Simulation summary

r²SCAN+U run on MgMnGe2O6 (C2/c), at 600 K finished: cubic forces at classical thermal displacements percent of harmonic = 22, four phonon percent of heat carrying phonons scattering = 9, tunnelling percent of conductivity = 17